- hexagonal CaCu5 in No. 191: r²SCAN maximum zone-center phonon frequency without the nonanalytic correction 262 1/cm, frequency of the lowest-lying optical mode 102 1/cm, frequency of Ca vibrating in phase with its periodic images 166 1/cm
- YAl3C3 in P63/mmc: r²SCAN maximum zone-center phonon frequency without the nonanalytic correction 854 1/cm, frequency of the lowest-lying optical mode 29 1/cm, r.m.s. frequency √⟨ω²⟩ of the vibrational modes 445 1/cm
- trigonal CdAlBr4 in No. 147: r2SCAN+rVV10 maximum zone-center phonon frequency without the nonanalytic correction 440 1/cm, dominant Raman peak position (120–400 cm⁻¹ window) 121 1/cm, Raman scattering efficiency of the strongest peak in the 120–400 cm⁻¹ range 263.6 10⁻⁹ per cm and steradian, Raman efficiency summed over all non-longitudinal modes between 120 and 400 cm⁻¹ 457.9 10⁻⁹ per cm and steradian, peak area of the strongest Raman mode in the 120–400 cm⁻¹ region normalized to the area of the entire spectrum 26 %
- tetragonal LiTaH4 in No. 141: r²SCAN maximum zone-center phonon frequency without the nonanalytic correction 1760 1/cm, frequency of the lowest-lying optical mode 124 1/cm, frequency of H vibrating in phase with its periodic images 1227 1/cm
- orthorhombic VReSi4 in No. 65: r²SCAN maximum zone-center phonon frequency without the nonanalytic correction 470 1/cm, frequency of the lowest-lying optical mode 196 1/cm, r.m.s. frequency √⟨ω²⟩ of the vibrational modes 306 1/cm
- tetragonal CsAlTiO4 in No. 82: r2SCAN+rVV10 maximum zone-center phonon frequency without the nonanalytic correction 980 1/cm, dominant Raman peak position (120–400 cm⁻¹ window) 300 1/cm, Raman scattering efficiency of the strongest peak in the 120–400 cm⁻¹ range 34.1 10⁻⁹ per cm and steradian, Raman efficiency summed over all non-longitudinal modes between 120 and 400 cm⁻¹ 70.6 10⁻⁹ per cm and steradian, peak area of the strongest Raman mode in the 120–400 cm⁻¹ region normalized to the area of the entire spectrum 25 %
- orthorhombic AlSeBr in No. 29: r2SCAN+rVV10 maximum zone-center phonon frequency without the nonanalytic correction 445 1/cm, dominant Raman peak position (120–400 cm⁻¹ window) 148 1/cm, Raman scattering efficiency of the strongest peak in the 120–400 cm⁻¹ range 588.3 10⁻⁹ per cm and steradian, Raman efficiency summed over all non-longitudinal modes between 120 and 400 cm⁻¹ 721.9 10⁻⁹ per cm and steradian, peak area of the strongest Raman mode in the 120–400 cm⁻¹ region normalized to the area of the entire spectrum 53 %
- rhombohedral Er4YAl15 in No. 166: r²SCAN maximum zone-center phonon frequency without the nonanalytic correction 311 1/cm, frequency of the lowest-lying optical mode 88 1/cm, r.m.s. frequency √⟨ω²⟩ of the vibrational modes 223 1/cm
- tetragonal Ti2CuH2 in No. 139: r²SCAN maximum zone-center phonon frequency without the nonanalytic correction 1353 1/cm, frequency of the lowest-lying optical mode 158 1/cm, vibrational frequency of H with all other atoms fixed 1248 1/cm
- Li6CaAlSi in P3m1: r²SCAN maximum zone-center phonon frequency without the nonanalytic correction 417 1/cm, frequency of the lowest-lying optical mode 117 1/cm, r.m.s. frequency √⟨ω²⟩ of the vibrational modes 272 1/cm
- Sr2OsH6 in Fm-3m: r²SCAN maximum zone-center phonon frequency without the nonanalytic correction 1909 1/cm, frequency of the lowest-lying optical mode 132 1/cm, frequency of H vibrating in phase with its periodic images 1184 1/cm
- MoH2 in P63mc: r²SCAN maximum zone-center phonon frequency without the nonanalytic correction 1500 1/cm, frequency of the lowest-lying optical mode 181 1/cm, frequency of H vibrating in phase with its periodic images 1193 1/cm